Simulation summary

We ran scalar-relativistic LDA on the isolated neutral Ne–Au diatomic system (zero of energy at infinitely separated atoms, lowest electronic state obtained) (remark: not checked against measurements) and found that its interaction energy at a separation of 2 Å is 0.911 eV, its interaction energy at a separation of 2.2 Å is 0.348 eV, its interaction energy at a separation of 2.4 Å is 0.103 eV, its interaction energy at a separation of 2.6 Å is 0.000 eV and its interaction energy at a separation of 2.8 Å is -0.038 eV. When the isolated neutral Pt–Pt diatomic system (zero of energy at infinitely separated atoms, lowest electronic state obtained) is calculated with scalar-relativistic ωB97M-V (remark: not checked against measurements), the interaction energy at a separation of 0.45 Å is 7963.8 eV, the interaction energy at a separation of 0.5 Å is 5529.4 eV, the interaction energy at a separation of 0.6 Å is 2843.3 eV, the interaction energy at a separation of 0.7 Å is 1577.6 eV, the interaction energy at a separation of 0.8 Å is 911.6 eV and the interaction energy at a separation of 0.9 Å is 541.4 eV. When the isolated neutral Cd–Cs diatomic system (zero of energy at infinitely separated atoms, lowest electronic state obtained) is calculated with scalar-relativistic LDA (remark: not checked against measurements), the interaction energy at a separation of 0.35 Å is 9526.1 eV, the interaction energy at a separation of 0.4 Å is 6650.7 eV, the interaction energy at a separation of 0.45 Å is 4808.2 eV, the interaction energy at a separation of 0.5 Å is 3552.7 eV, the interaction energy at a separation of 0.6 Å is 1996.8 eV and the interaction energy at a separation of 0.7 Å is 1169.3 eV. We ran scalar-relativistic LDA on the isolated neutral C–Hg diatomic system (zero of energy at infinitely separated atoms, lowest electronic state obtained) (remark: not checked against measurements) and found that its interaction energy at a separation of 1.1 Å is 32.00 eV, its interaction energy at a separation of 1.2 Å is 19.15 eV, its interaction energy at a separation of 1.3 Å is 11.02 eV, its interaction energy at a separation of 1.4 Å is 5.887 eV, its interaction energy at a separation of 1.5 Å is 2.676 eV and its interaction energy at a separation of 1.6 Å is 0.709 eV. When the isolated neutral B–Ir diatomic system (zero of energy at infinitely separated atoms, lowest electronic state obtained) is calculated with scalar-relativistic r2SCAN (remark: not checked against measurements; lacks spin-orbit coupling, which matters here), the interaction energy at a separation of 0.7 Å is 192.7 eV, the interaction energy at a separation of 0.8 Å is 112.2 eV, the interaction energy at a separation of 0.9 Å is 64.45 eV, the interaction energy at a separation of 1 Å is 35.53 eV, the interaction energy at a separation of 1.1 Å is 18.34 eV and the interaction energy at a separation of 1.2 Å is 8.018 eV. We ran scalar-relativistic PBE0 on the isolated neutral K–Sn diatomic system (zero of energy at infinitely separated atoms, lowest electronic state obtained) (remark: not checked against measurements) and found that its interaction energy at a separation of 0.6 Å is 990.5 eV, its interaction energy at a separation of 0.7 Å is 583.5 eV, its interaction energy at a separation of 0.8 Å is 359.6 eV, its interaction energy at a separation of 0.9 Å is 233.6 eV, its interaction energy at a separation of 1 Å is 157.4 eV and its interaction energy at a separation of 1.1 Å is 108.3 eV. We ran scalar-relativistic CCSD(T) on the isolated neutral Tc–I diatomic system (zero of energy at infinitely separated atoms, lowest electronic state obtained) (remark: not checked against measurements) and found that its interaction energy at a separation of 0.8 Å is 646.4 eV, its interaction energy at a separation of 0.9 Å is 411.4 eV, its interaction energy at a separation of 1 Å is 269.4 eV, its interaction energy at a separation of 1.1 Å is 178.5 eV, its interaction energy at a separation of 1.2 Å is 118.2 eV and its interaction energy at a separation of 1.3 Å is 78.77 eV. We ran scalar-relativistic Hartree-Fock on the isolated neutral Cd–La diatomic system (zero of energy at infinitely separated atoms, lowest electronic state obtained) (remark: not checked against measurements) and found that its interaction energy at a separation of 0.8 Å is 744.7 eV, its interaction energy at a separation of 0.9 Å is 468.0 eV, its interaction energy at a separation of 1 Å is 295.6 eV, its interaction energy at a separation of 1.1 Å is 190.4 eV, its interaction energy at a separation of 1.2 Å is 126.0 eV and its interaction energy at a separation of 1.3 Å is 85.69 eV. When the isolated neutral Mg–Sb diatomic system (zero of energy at infinitely separated atoms, lowest electronic state obtained) is calculated with scalar-relativistic Hartree-Fock (remark: not checked against measurements), the interaction energy at a separation of 0.6 Å is 684.4 eV, the interaction energy at a separation of 0.7 Å is 428.7 eV, the interaction energy at a separation of 0.8 Å is 272.6 eV, the interaction energy at a separation of 0.9 Å is 170.3 eV, the interaction energy at a separation of 1 Å is 108.4 eV and the interaction energy at a separation of 1.1 Å is 71.28 eV. When the isolated neutral N–In diatomic system (zero of energy at infinitely separated atoms, lowest electronic state obtained) is calculated with scalar-relativistic MP2 (remark: not checked against measurements), the interaction energy at a separation of 0.45 Å is 966.6 eV, the interaction energy at a separation of 0.5 Å is 715.7 eV, the interaction energy at a separation of 0.6 Å is 396.4 eV, the interaction energy at a separation of 0.7 Å is 227.7 eV, the interaction energy at a separation of 0.8 Å is 136.0 eV and the interaction energy at a separation of 0.9 Å is 83.54 eV. When an isolated pair of neutral Li and Co atoms (lowest electronic state found, relative to the separate atoms) is calculated with scalar-relativistic PBE0 (remark: not checked against measurements), the interaction energy at a separation of 0.07 Å is 10046.9 eV, the interaction energy at a separation of 0.1 Å is 5903.6 eV, the interaction energy at a separation of 0.125 Å is 4138.3 eV, the interaction energy at a separation of 0.15 Å is 3040.8 eV, the interaction energy at a separation of 0.2 Å is 1771.4 eV and the interaction energy at a separation of 0.25 Å is 1093.9 eV. When the isolated neutral Mn–Os diatomic system (zero of energy at infinitely separated atoms, lowest electronic state obtained) is calculated with scalar-relativistic PBE0 (remark: not checked against measurements; lacks spin-orbit coupling, which matters here), the interaction energy at a separation of 1 Å is 131.3 eV, the interaction energy at a separation of 1.1 Å is 76.83 eV, the interaction energy at a separation of 1.2 Å is 44.20 eV, the interaction energy at a separation of 1.3 Å is 24.83 eV, the interaction energy at a separation of 1.4 Å is 13.55 eV and the interaction energy at a separation of 1.5 Å is 7.154 eV.